Simulation summary

Compound; Space group; Theory; Remark; Excess enthalpy over a mechanical mixture of P-4m2 GaAlBi2 and P-4m2 GaAlAs2 [meV per atom]
Al2 As3 Bi1 Ga2; Fmm2; DFT-r2SCAN; doubtful: it includes the strain energy of another functional's geometry; 38.74